Task: estimate the WC result for Au [Fm-3m] (-1.5% uniaxial strain along [001]).
Answer: ab-plane ρ × λ 8.340 10⁻¹⁶ Ω m² and ρλ figure of merit for c-axis transport 8.498 10⁻¹⁶ Ω m²

Task: estimate the GGA-PBEsol result for MgHf [P4/nmm, tetragonal].
Answer: ab-plane ρ × λ 15.39 10⁻¹⁶ Ω m² and ρλ figure of merit for c-axis transport 33.73 10⁻¹⁶ Ω m²

Task: estimate the r²SCAN-L result for Zn2AuMg [I4/mmm, tetragonal].
Answer: ab-plane ρ × λ 11.54 10⁻¹⁶ Ω m² and ρλ figure of merit for c-axis transport 15.41 10⁻¹⁶ Ω m²

Task: estimate the GGA-PBEsol result for Ga2PtCuTi2 [P-6m2, hexagonal].
Answer: ab-plane ρ × λ 21.13 10⁻¹⁶ Ω m², ρλ figure of merit for c-axis transport 4.402 10⁻¹⁶ Ω m², Poisson's ratio (Hill) 0.312, polycrystalline P-wave velocity 5.151 km s⁻¹, speed of sound (shear waves, polycrystal) 2.690 km s⁻¹ and elastic Debye temperature θ_D 367.0 K

Task: estimate the r²SCAN-L result for VTiC2 [R-3m, rhombohedral].
Answer: ab-plane ρ × λ 10.70 10⁻¹⁶ Ω m² and ρλ figure of merit for c-axis transport 9.704 10⁻¹⁶ Ω m²

Task: estimate the GGA-PBEsol result for Na [Im-3m, cubic] (-0.75% biaxial strain in the (111) plane).
Answer: ab-plane ρ × λ 13.87 10⁻¹⁶ Ω m², ρλ figure of merit for c-axis transport 13.86 10⁻¹⁶ Ω m² and mean biaxial stress (tension positive) -0.105 GPa

Task: estimate the r²SCAN result for tetragonal GeP [I4mm].
Answer: ab-plane ρ × λ 7.961 10⁻¹⁶ Ω m² and ρλ figure of merit for c-axis transport 66.61 10⁻¹⁶ Ω m²

Task: estimate the r²SCAN result for InNi2Nb [P4/mmm, tetragonal].
Answer: ab-plane ρ × λ 14.26 10⁻¹⁶ Ω m² and ρλ figure of merit for c-axis transport 10.36 10⁻¹⁶ Ω m²

Q: What does GGA-PBEsol give for IrRuBaAs2 [I-4m2, tetragonal]?
A: The ab-plane ρ × λ is 17.55 10⁻¹⁶ Ω m², the ρλ figure of merit for c-axis transport is 25.30 10⁻¹⁶ Ω m², the Poisson's ratio (Hill) is 0.282, the polycrystalline P-wave velocity is 4.078 km s⁻¹, the speed of sound (shear waves, polycrystal) is 2.246 km s⁻¹ and the elastic Debye temperature θ_D is 270.7 K.

Q: What does r²SCAN give for AlRh2Mg [P4/mmm, tetragonal]?
A: The ab-plane ρ × λ is 11.24 10⁻¹⁶ Ω m² and the ρλ figure of merit for c-axis transport is 12.44 10⁻¹⁶ Ω m².

Q: What does GGA-PBEsol give for PdTiZr [P4/mmm, tetragonal]?
A: The ab-plane ρ × λ is 11.96 10⁻¹⁶ Ω m², the ρλ figure of merit for c-axis transport is 18.27 10⁻¹⁶ Ω m², the Poisson's ratio (Hill) is 0.347, the polycrystalline P-wave velocity is 5.182 km s⁻¹, the speed of sound (shear waves, polycrystal) is 2.510 km s⁻¹ and the elastic Debye temperature θ_D is 323.4 K.

Task: estimate the GGA-PBEsol result for Sc3Zr [P-6m2].
Answer: ab-plane ρ × λ 12.79 10⁻¹⁶ Ω m² and ρλ figure of merit for c-axis transport 6.724 10⁻¹⁶ Ω m²

Q: What does GGA-PBEsol give for AlCu2Ti [P4/mmm, tetragonal]?
A: The ab-plane ρ × λ is 11.84 10⁻¹⁶ Ω m² and the ρλ figure of merit for c-axis transport is 5.401 10⁻¹⁶ Ω m².

Task: estimate the GGA-PBEsol result for Sc2AgGa [P4/mmm].
Answer: ab-plane ρ × λ 11.30 10⁻¹⁶ Ω m², ρλ figure of merit for c-axis transport 11.83 10⁻¹⁶ Ω m², Poisson's ratio (Hill) 0.314, polycrystalline P-wave velocity 4.907 km s⁻¹, speed of sound (shear waves, polycrystal) 2.557 km s⁻¹ and elastic Debye temperature θ_D 319.9 K

Q: What does r²SCAN give for ZnHf5 [P-62m, hexagonal]?
A: The ab-plane ρ × λ is 64.68 10⁻¹⁶ Ω m², the ρλ figure of merit for c-axis transport is 35.34 10⁻¹⁶ Ω m², the Poisson's ratio (Hill) is 0.268, the polycrystalline P-wave velocity is 3.826 km s⁻¹, the speed of sound (shear waves, polycrystal) is 2.155 km s⁻¹ and the elastic Debye temperature θ_D is 258.9 K.

Task: estimate the r²SCAN result for Mo2C [P-3m1, trigonal].
Answer: ab-plane ρ × λ 8.971 10⁻¹⁶ Ω m² and ρλ figure of merit for c-axis transport 6.268 10⁻¹⁶ Ω m²

Q: What does r²SCAN give for W3Ta [P4/mmm, tetragonal]?
A: The ab-plane ρ × λ is 9.852 10⁻¹⁶ Ω m² and the ρλ figure of merit for c-axis transport is 10.19 10⁻¹⁶ Ω m².

Q: What does r²SCAN give for TiWGe2 [P-6m2, hexagonal]?
A: The ab-plane ρ × λ is 10.07 10⁻¹⁶ Ω m² and the ρλ figure of merit for c-axis transport is 23.70 10⁻¹⁶ Ω m².

Task: estimate the r²SCAN result for ZnPtSr2 [R3m, rhombohedral].
Answer: ab-plane ρ × λ 20.08 10⁻¹⁶ Ω m² and ρλ figure of merit for c-axis transport 22.18 10⁻¹⁶ Ω m²

Q: What does r²SCAN give for CaCuZnAl [R3m]?
A: The ab-plane ρ × λ is 10.97 10⁻¹⁶ Ω m² and the ρλ figure of merit for c-axis transport is 23.63 10⁻¹⁶ Ω m².

Q: What does SOGGA give for HfNbC [R3m] (on the lattice of TiNbC)?
A: The ab-plane ρ × λ is 10.79 10⁻¹⁶ Ω m² and the ρλ figure of merit for c-axis transport is 8.255 10⁻¹⁶ Ω m².

Q: What does PBEsol+D3(BJ) give for In [I4/mmm, tetragonal] (+2% uniaxial strain along [001])?
A: The ab-plane ρ × λ is 7.326 10⁻¹⁶ Ω m² and the ρλ figure of merit for c-axis transport is 6.570 10⁻¹⁶ Ω m².

Task: estimate the r²SCAN result for CuCdY [I4mm, tetragonal] (on the lattice of YAgCu).
Answer: ab-plane ρ × λ 14.12 10⁻¹⁶ Ω m² and ρλ figure of merit for c-axis transport 19.43 10⁻¹⁶ Ω m²

Task: estimate the GGA-PBEsol result for hexagonal MoP.
Answer: ab-plane ρ × λ 12.45 10⁻¹⁶ Ω m² and ρλ figure of merit for c-axis transport 8.978 10⁻¹⁶ Ω m²

Task: estimate the r²SCAN result for ScYSe2 [P4/mmm, tetragonal].
Answer: ab-plane ρ × λ 10.06 10⁻¹⁶ Ω m² and ρλ figure of merit for c-axis transport 10.10 10⁻¹⁶ Ω m²

Task: estimate the GGA-PBEsol result for NbWGe2Si2 [P4mm].
Answer: ab-plane ρ × λ 16.23 10⁻¹⁶ Ω m², ρλ figure of merit for c-axis transport 64.03 10⁻¹⁶ Ω m², Poisson's ratio (Hill) 0.182, polycrystalline P-wave velocity 6.566 km s⁻¹, speed of sound (shear waves, polycrystal) 4.095 km s⁻¹ and elastic Debye temperature θ_D 549.1 K

Task: estimate the r²SCAN result for ZnLiPt [I4mm, tetragonal] (on the lattice of PtAuZn).
Answer: ab-plane ρ × λ 11.11 10⁻¹⁶ Ω m² and ρλ figure of merit for c-axis transport 17.57 10⁻¹⁶ Ω m²

Q: What does GGA-PBEsol give for Ta2V [I4/mmm, tetragonal]?
A: The ab-plane ρ × λ is 4.250 10⁻¹⁶ Ω m² and the ρλ figure of merit for c-axis transport is 6.478 10⁻¹⁶ Ω m².

Q: What does GGA-PBEsol give for Ir3Ru [I4/mmm, tetragonal]?
A: The ab-plane ρ × λ is 3.878 10⁻¹⁶ Ω m² and the ρλ figure of merit for c-axis transport is 4.036 10⁻¹⁶ Ω m².

Task: estimate the r²SCAN result for VW2 [I4/mmm].
Answer: ab-plane ρ × λ 8.056 10⁻¹⁶ Ω m² and ρλ figure of merit for c-axis transport 8.744 10⁻¹⁶ Ω m²

Q: What does r²SCAN give for Mo2CGe [R3m, rhombohedral]?
A: The ab-plane ρ × λ is 8.232 10⁻¹⁶ Ω m² and the ρλ figure of merit for c-axis transport is 13.65 10⁻¹⁶ Ω m².

Q: What does GGA-PBEsol give for NiZrSi [P4/nmm, tetragonal]?
A: The ab-plane ρ × λ is 13.36 10⁻¹⁶ Ω m², the ρλ figure of merit for c-axis transport is 34.78 10⁻¹⁶ Ω m², the Poisson's ratio (Hill) is 0.263, the polycrystalline P-wave velocity is 6.672 km s⁻¹, the speed of sound (shear waves, polycrystal) is 3.782 km s⁻¹ and the elastic Debye temperature θ_D is 509.7 K.